DFT results

With r²SCAN shifted to the HSE06 gap, we obtain for triclinic LiNa3O5W (P-1, No. 2) a long-wavelength refractive index of 1.87, a high-frequency relative permittivity of 3.49, a refractive index at a wavelength of 589 nm of 1.91, a birefringence Δn at long wavelengths of 0.084, a birefringence at 589 nm of 0.098 and an Abbe number of 28.

Calculations on K2LiPSe4 (Fddd) with r²SCAN+rVV10 shifted to the HSE06 gap yield a long-wavelength refractive index of 2.08, a high-frequency relative permittivity of 4.32, a refractive index at a wavelength of 589 nm of 2.19, a birefringence Δn at long wavelengths of 0.039, a birefringence at 589 nm of 0.071 and a direct absorption onset at α = 1 μm⁻¹ of 2.83 eV.

Calculations on tetragonal LiMnP (P4/nmm, No. 129) with r²SCAN shifted to the HSE06 gap yield a long-wavelength refractive index of 3.10, a high-frequency relative permittivity of 9.59, a refractive index at a wavelength of 589 nm of 3.79, a birefringence Δn at long wavelengths of 0.441, a birefringence at 589 nm of 0.561 and a direct absorption onset at α = 1 μm⁻¹ of 1.84 eV.

With r²SCAN shifted to the HSE06 gap, we obtain for tetragonal LaN4PZn2 (I-42m, No. 121) a long-wavelength refractive index of 2.38, a high-frequency relative permittivity of 5.65, a refractive index at a wavelength of 589 nm of 2.46, a birefringence Δn at long wavelengths of 0.092, a birefringence at 589 nm of 0.098 and an Abbe number of 24.